{"formula": "clean Ir(111) surface", "case": "surface Ir atom (bonded to 9 Ir, and to N of the adsorbate; 0.1 Å above the adsorbate-free surface's top heavy atom; one of 2 alike) beside the adsorbed product of the step Hf(NMe2)4 → Hf(NMe2)3* + NMe2*, adsorbed at a surface density of 0.98 × 10¹⁴ per cm²", "xc": "r2SCAN ΔSCF on r2SCAN+rVV10 geometries", "remark": "its lab check passed, but had no case like this; the product may have lower forms", "binding energy E_b of the iridium 4f7/2 level with respect to the Fermi energy after calibration to one experimental line [eV]": 60.53, "Ir 4f7/2 binding energy shift relative to the substrate peak [eV]": -0.28, "initial-state Ir 4f7/2 chemical shift referenced to the substrate signal [eV]": -0.34, "final-state term of ΔE_B(Ir 4f7/2) relative to the substrate peak [eV]": 0.06}